Calculated properties

crystal & space group & theory & CBM effective mass [m_e] \\
\hline
Rb4SeS5 & Cm & PBEsol & 0.57 \\
Rb2GaScO4 & P2/m & LDA & 0.33 \\
LuAgSe2 & P2/m & vdW-DF2 & 0.19 \\
Zn2HfO4 & Imma & PBEsol & 0.30 \\